DFT results

formula & space group & functional & result \\
\hline
antiperovskite CCo3Sn & - & r2SCAN & average QTAIM charge of Co 0.24 e; average QTAIM charge of Sn 0.49 e; average QTAIM charge of C -1.20 e \\
strontium calcium manganese telluride (SrCaMnTe3) & No. 63 & r2SCAN+rVV10 & average QTAIM charge of Sr 1.51 e; average QTAIM charge of Ca 1.46 e; average QTAIM charge of Mn 0.86 e; average QTAIM charge of Te -1.28 e \\
intermetallic La3Ag8Al3 & No. 12 & r2SCAN & average QTAIM charge of La 1.51 e; average QTAIM charge of Ag -0.86 e; average QTAIM charge of Al 0.77 e \\
lithium yttrium oxide (Li5YO4) & No. 10 & r2SCAN & average QTAIM charge of Li 0.88 e; average QTAIM charge of Y 2.13 e; average QTAIM charge of O -1.63 e \\
sodium manganese chromium sulfide (Na3MnCr2S6) & No. 12 & r2SCAN & average QTAIM charge of Na 0.85 e; average QTAIM charge of Mn 1.37 e; average QTAIM charge of Cr 1.43 e; average QTAIM charge of S -1.13 e \\
Li2C6H4O8S2·2H2O & No. 2 & r2SCAN+rVV10 & average QTAIM charge of Li 0.91 e; average QTAIM charge of H 0.51 e; average QTAIM charge of C 0.15 e; average QTAIM charge of O -1.36 e; average QTAIM charge of S 3.41 e \\
francium plutonium bromide (Fr2PuBr6) & No. 225 & r2SCAN+U & average QTAIM charge of Fr 0.88 e; average QTAIM charge of Pu 2.09 e; average QTAIM charge of Br -0.64 e \\
intermetallic V4CrMn5 & No. 123 & r2SCAN & average QTAIM charge of V 0.57 e; average QTAIM charge of Cr 0.19 e; average QTAIM charge of Mn -0.49 e \\